DFT results

r2SCAN+U gives Sr3CaV12O32 in C2/m, No. 12 a shear modulus of 37 GPa and a Young's modulus of 92 GPa.
the study of a defect (r2SCAN, against HSE06's band edges) predicts that interstitial hydrogen in Cs2Mg3SnP4 in Cm, No. 8 has a defect's formation energy in mid-gap, under the growth that favours it of 0.47 eV.